{"compound": "beta-Si3N4", "space_group": "P63/m", "system": "B on Si's site next to Mg on Si's site, in its lowest form at each charge", "method": "HSE06", "remark": "not checked against measurements", "Ω_rel at q = 0 [Å^3]": 4.7}
{"compound": "m-HfO₂", "system": "substitutional Mg impurity at the Hf site next to a substitutional Ti impurity at the Hf site, in its lowest form at each charge", "method": "DD-r2SCAN", "remark": "the pair may not be bound; not checked against measurements", "relaxation volume at charge -3, Fermi level at the top of the valence band [Å^3]": 4.0, "relaxation volume in charge state -3 with the Fermi level at the conduction band minimum [Å^3]": 0.3}
{"compound": "4H-SiC", "space_group": "P6₃mc, No. 186", "system": "substitutional Mg impurity at the Si site next to a C vacancy defect, in its lowest form at each charge", "method": "HSE06", "remark": "not checked against measurements", "relaxation volume at charge +1, Fermi level at the top of the valence band [Å^3]": 4.1, "relaxation volume in charge state +1 with the Fermi level at the conduction band minimum [Å^3]": 4.5, "slope of defect formation energy vs. (001) biaxial tensile strain, charge state +1, Fermi level at VBM [meV/%]": -112, "minimum ∂E_form/∂ε over orientations, uniaxial tension along [100] with lateral relaxation, charge state +1, Fermi level at Ev [meV/%]": -61, "formation energy change per unit tensile strain under [100] uniaxial stress, highest value over orientations, q = +1, EF at the valence band maximum [meV/%]": -11}
{"compound": "hexagonal La₂O₃", "system": "Ca in an interstitial position, in the lowest form on its migration path", "method": "HSE06", "remark": "not checked against measurements", "relaxation volume at charge +2, Fermi level at the top of the valence band [Å^3]": 15.9, "relaxation volume in charge state +2 with the Fermi level at the conduction band minimum [Å^3]": 17.5}
{"compound": "monoclinic ZrO₂", "system": "substitutional vanadium impurity at the Zr site, in its lowest form at each charge", "method": "r²SCAN", "remark": "not checked against measurements", "Ω_rel at q = 0 [Å^3]": -5.9}
{"compound": "CaF2", "space_group": "Fm-3m", "system": "Na on Ca's site next to interstitial H, in its lowest form at each charge", "method": "HSE06", "remark": "not checked against measurements", "Ω_rel at q = 0 [Å^3]": 5.0, "minimum dE_f/dε over defect orientations for biaxial tensile strain in the (001) plane, charge state 0 [meV/%]": -75, "maximum dE_f/dε over defect orientations for biaxial tensile strain in the (001) plane, charge state 0 [meV/%]": -21, "dE_f/dε for uniaxial stress ∥ [110] (ε > 0 in tension, q = 0, min. over orientations) [meV/%]": -46, "strain sensitivity of the defect formation energy under [110] uniaxial tensile stress, signed maximum over orientations (q = 0) [meV/%]": 7}
{"compound": "AlCu₃", "space_group": "Pmmn, No. 59", "system": "C in an interstitial position next to a Cu vacancy defect, vacancy on the 2b Cu site, with the a axis shorter than b", "method": "r²SCAN", "point-defect relaxation volume from a 192-site supercell calculation [Å^3]": 4.4, "minimum interatomic distance between the defect atom and Cu [angstrom]": 1.92, "separation between the C defect and the vacancy center [angstrom]": 1.66, "QTAIM charge of the C defect atom [e]": -1.88}
{"compound": "w-AlN", "system": "substitutional B impurity at the Al site next to a substitutional Ca impurity at the Al site, in its lowest form at each charge", "method": "HSE06", "remark": "not checked against measurements", "relaxation volume at charge +1, Fermi level at the top of the valence band [Å^3]": 8.3, "relaxation volume in charge state +1 with the Fermi level at the conduction band minimum [Å^3]": 15.3, "slope of defect formation energy vs. (001) biaxial tensile strain, charge state +1, Fermi level at VBM [meV/%]": -121, "minimum ∂E_form/∂ε over orientations, uniaxial tension along [100] with lateral relaxation, charge state +1, Fermi level at Ev [meV/%]": -86, "formation energy change per unit tensile strain under [100] uniaxial stress, highest value over orientations, q = +1, EF at the valence band maximum [meV/%]": 42}
{"compound": "α-quartz SiO₂", "space_group": "P3₂21, No. 154", "system": "substitutional Al impurity at the Si site next to a substitutional F impurity at the O site, in its lowest form at each charge", "method": "HSE06", "remark": "not checked against measurements", "Ω_rel at q = 0 [Å^3]": 9.9, "dE_f/dε for biaxial strain in the (001) plane, tension positive, q = 0 [meV/%]": -38, "dE_f/dε for uniaxial stress ∥ [100] (ε > 0 in tension, q = 0, min. over orientations) [meV/%]": -29, "strain sensitivity of the defect formation energy under [100] uniaxial tensile stress, signed maximum over orientations (q = 0) [meV/%]": -4}
{"compound": "Ti₂N", "space_group": "P4₂/mnm, No. 136", "system": "B in an interstitial position, another low site, B takes a site of N and pushes that atom out, B next to 6 Ti and 1 N, host N displaced off the lattice sites, 0.18 Å from the nearest ideal N site", "method": "r²SCAN", "remark": "rough, from a coarse k-mesh", "V_rel [Å^3]": 7.4}
{"compound": "zinc-blende InP", "space_group": "F-43m", "system": "C on P's site next to Si on In's site, in its lowest form at each charge", "method": "DD-r2SCAN", "Ω_rel at q = 0 [Å^3]": -41.9, "dE_f/dε for biaxial strain in the (001) plane, tension positive, q = 0 [meV/%]": 169, "dE_f/dε for uniaxial stress ∥ [110] (ε > 0 in tension, q = 0, min. over orientations) [meV/%]": 74, "strain sensitivity of the defect formation energy under [110] uniaxial tensile stress, signed maximum over orientations (q = 0) [meV/%]": 94}
{"compound": "TiSi₂", "space_group": "Fddd, No. 70", "system": "S in an interstitial position, another low site, S takes a site of Si and pushes that atom out, S next to 5 Ti and 7 Si, host Si displaced off the lattice sites, 0.06 Å from the nearest ideal Si site", "method": "r²SCAN", "remark": "rough, from a coarse k-mesh", "V_rel [Å^3]": 17.1}